Simulation summary

Crystal, Case, Theory, Remark, Hf 4f7/2 core-level shift with respect to the substrate line [eV], Initial-state contribution to the Hf 4f7/2 core-level shift relative to the substrate peak [eV], Final-state contribution to the Hf 4f7/2 core-level shift relative to the substrate peak [eV]
F-terminated amorphous HfO2 (6.7 F nm⁻²), "surface Hf atom (bonded to 4 O and 2 F, and to O of the adsorbate; 3.3 Å below the adsorbate-free surface's top heavy atom) beside intact adsorbed H2O2, coverage 0.84 per nm²", r2SCAN ΔSCF on r2SCAN+rVV10 geometries, "its lab check passed, but had no case like this; one small patch, and a learned potential made the glass; the surface is metastable, as it has a lower form; a bond of the surface opens; less sure for a transition metal in a compound", 0.83, 0.65, 0.18